Task: estimate the r2SCAN meta-GGA result for tetragonal CoFe5Mn4 (P4mm).
Answer: density 7.37 g/cc, cohesive energy per atom 4.12 eV per atom and electronic density of states at the Fermi level N(E_F) 0.65 per eV per atom

Q: What does r2SCAN meta-GGA give for orthorhombic F4GaLi (C222_1)?
A: The theoretical VBM–CBM gap is 6.53 eV.